Simulation summary

Site-exchange disorder in Ni3Al (trinickel aluminide) (space group Pm-3m) (Bragg–Williams S = 0.00 (1 perfect order, 0 complete disorder), ferromagnetic initial moments, no thermal vibrations, orientationally averaged, spin-up and spin-down channels conducting in parallel) was studied in PBEsol + Kubo-Greenwood (remark: not checked against measurements; spin mixing could raise it; any ferromagnetism of this host is weak, and may not be real), where its ρ_res equals 51.1 μΩ·cm.
Randomly distributed substitutional Rh on W sites in W (tungsten) (space group Im-3m) (3.0 defects per 100 lattice sites, static lattice, directionally averaged) was studied in r²SCAN + Kubo-Greenwood on PBEsol geometries, where its ρ_res equals 19.8 μΩ·cm and its specific residual resistivity of the defects ρ_0/c equals 6.6 μΩ cm per % of sites.
Antisite disorder in Zr2Si (space group I4/mcm) (long-range order parameter 0.74, where 1 is ordered and 0 random, atoms at rest, averaged over directions) was studied in r²SCAN + Kubo-Greenwood on PBEsol geometries (remark: not checked against measurements), where its ρ_res equals 188 μΩ·cm.
Within PBEsol + Kubo-Greenwood, randomly distributed substitutional Ti on Al sites in RuAl (ruthenium aluminide) (space group Pm-3m) (mean over directions with stationary atoms, defect-to-lattice-site ratio 6.1:100, or 12% of the aluminum positions) is found to have a ρ_res of 18.9 μΩ·cm and a specific residual resistivity of the defects ρ_0/c of 3.1 μΩ cm per % of sites.
Within r²SCAN + Kubo-Greenwood on PBEsol geometries, randomly distributed substitutional Zr on Rh sites in Rh (rhodium) (space group Fm-3m) (12.0 defects per 100 lattice sites, static lattice, directionally averaged) is found to have a ρ_res of 39.4 μΩ·cm and a specific residual resistivity of the defects ρ_0/c of 3.3 μΩ cm per % of sites.
Randomly distributed substitutional Si on Al sites in AlIr (space group Pm-3m) (mean over directions with stationary atoms, defect-to-lattice-site ratio 11.8:100, or 24% of the aluminum positions) was studied in r²SCAN + Kubo-Greenwood on PBEsol geometries (remark: over 15% unsure, as the sampled cells differ; the extrapolation to zero broadening is over 20% unsure; may be somewhat high, as the method gives the perfect crystal a resistivity too; a cell changed shape, which a film might not allow), where its ρ_res equals 7.9 μΩ·cm and its specific residual resistivity of the defects ρ_0/c equals 0.67 μΩ cm per % of sites.
Randomly placed In atoms on Al sites in NiAl (space group Pm-3m) (6.1 per 100 lattice sites, or 12% of the Al sites, atoms at rest, averaged over directions) was studied in LDA + Kubo-Greenwood on PBEsol geometries (remark: the extrapolation to zero broadening is over 20% unsure), where its ρ_res equals 3.0 μΩ·cm and its specific residual resistivity of the defects ρ_0/c equals 0.49 μΩ cm per % of sites.
Randomly placed Ga atoms on Mo sites in Mo (space group Im-3m) (3.0 per 100 lattice sites, atoms at rest, averaged over directions) was studied in PBEsol + Kubo-Greenwood, where its ρ_res equals 19.4 μΩ·cm and its specific residual resistivity of the defects ρ_0/c equals 6.5 μΩ cm per % of sites.
Within r²SCAN + Kubo-Greenwood on PBEsol geometries, randomly distributed substitutional Sn on Si sites in TiSi2 (titanium disilicide) (space group Fddd) (mean over directions with stationary atoms, defect-to-lattice-site ratio 11.9:100, or 18% of the silicon positions) (remark: over 15% unsure, as the sampled cells differ) is found to have a ρ_res of 20.1 μΩ·cm and a specific residual resistivity of the defects ρ_0/c of 1.7 μΩ cm per % of sites.
Within PBEsol + Kubo-Greenwood, randomly distributed substitutional Cl on Si sites in Ni2Si (dinickel silicide) (space group Pnma) (mean over directions with stationary atoms, defect-to-lattice-site ratio 6.2:100, or 19% of the silicon positions) (remark: many defects may have changed form on relaxing) is found to have a ρ_res of 132 μΩ·cm and a specific residual resistivity of the defects ρ_0/c of 21 μΩ cm per % of sites.
Within LDA + Kubo-Greenwood on PBEsol geometries, randomly placed Zr atoms on Al sites in Zr3Al (space group Pm-3m) (5.8 per 100 lattice sites, or 23% of the Al sites, atoms at rest, averaged over directions) is found to have a ρ_res of 73.5 μΩ·cm and a specific residual resistivity of the defects ρ_0/c of 13 μΩ cm per % of sites.
Randomly distributed substitutional Cu on Ti sites in TiN (titanium nitride) (space group Fm-3m) (mean over directions with stationary atoms, defect-to-lattice-site ratio 12.0:100, or 24% of the titanium positions) was studied in LDA + Kubo-Greenwood on PBEsol geometries, where its ρ_res equals 236 μΩ·cm and its specific residual resistivity of the defects ρ_0/c equals 20 μΩ cm per % of sites.